{"formula": "amorphous Ga-Zn oxide (Ga:Zn = 5:1)", "case": "Zn atom (bonded to 4 O; 3.74 Å from the defect) at interstitial H (charge -1; as a hydroxyl; nearest metals Ga at 2.3 Å, Ga at 2.4 Å, Ga at 2.6 Å, Zn at 2.7 Å and Ga at 3.1 Å)", "xc": "DFT (r2SCAN)", "remark": "such values missed their lab check; a learned potential made the glass; metals trap two of the electrons", "C_Q(⁶⁷Zn) [MHz]": 35.4, "η (EFG)": 0.54}
{"formula": "the aqueous cleavage of the Si-O bond of Si(OSiH3)2F-OSiH3 (a cluster model of SiO2) by NH2OH (by its O)", "case": "3 further explicit waters, etchant at 1 mol/L, associative path", "xc": "PBE0-D3(BJ)/SMD//B3LYP-D4", "remark": "this method missed its lab check; in ωB97M-V/SMD it lies below a neighboring minimum, so is no barrier from that side", "ΔG of TS2 vs. separated reactants (H transfer, 25 °C) [kJ mol⁻¹]": 69.6, "ΔG(TS3, Si–O cleavage) vs. separated reactants at 25 °C [kJ mol⁻¹]": 78.3}
{"formula": "TiN(100) partially O-substituted on the N sublattice at 2.8 per nm², initially bare", "case": "recoil ejection of Ti from the surface, outward normal recoil of Ti (3 Ti-N, 2 Ti-O surface bonds, depth 0.22 Å below the top atom), cell area 0.71 nm², 0 K", "xc": "r2SCAN molecular dynamics", "remark": "not checked against measurements; the free atom's calculated spin isn't the real one's", "threshold recoil energy [eV]": 8.01, "minimum recoil energy for ejection over the removal energy at frozen geometry": 0.98}
{"formula": "IrSi", "sg": "Pnma", "case": "Y_Ir, rich limits from the elemental reference phases or the onset of spontaneous vacancy formation, neglecting secondary compound phases", "xc": "PBEsol on r2SCAN geometries", "remark": "not checked against measurements", "solution energy of Y under Ir-rich conditions, relative to bulk Y [eV]": 1.17, "solution energy of Y under Si-rich conditions, relative to bulk Y [eV]": -0.29}